Calculated properties

Crystal & System & Method & Remark & Result \\
\hline
a regular Si-Si bond with added O near the interface of Si4O5N2 on Si(001) & 0.1 Å into the amorphous Si4O5N2 from interface 2 & TASK & one site in one model; one charge is only metastable; the defect moves or rebonds away from this site; the same calculation in HSE06 missed its lab check & energy of the +2/0 charge transition level above the valence-band maximum of silicon -0.74 eV; energy of the +1/0 charge transition level above the valence-band maximum of silicon -1.34 eV \\
Si vacancy near the Si$_{3}$N$_{4}$/Si(111) interface & 0.7 Å from interface 1 into the Si, bonds to 1 N and 3 Si & TASK & one site in one model; a nearby site is lower; a lower state of another sort isn't counted; the defect moves or rebonds away from this site; includes a wider rearrangement of the stack; the same calculation in HSE06 missed its lab check & energy of the +1/0 charge transition level above the valence-band maximum of silicon 0.04 eV \\
B on Si's site with added H near the interface of SiO2 on Si(001) (model 2) & 8.0 Å into the Si from interface 1 & DFT-r2SCAN & one site in one model; one charge is only metastable; the same calculation in HSE06 missed its lab check & energy of the 0/-1 charge transition level above the valence-band maximum of silicon 1.02 eV \\
O_i close to the Si(001)–Si$_{2}$N$_{2}$O boundary & bonded to 2 Si (charge 0) or 2 Si (charge -2), 0.6 Å into Si from interface 2 & DFT-r2SCAN & one site in one model; one charge is only metastable; the defect moves or rebonds away from this site; the same calculation in HSE06 missed its lab check & energy of the 0/-1 charge transition level above the valence-band maximum of silicon 3.77 eV \\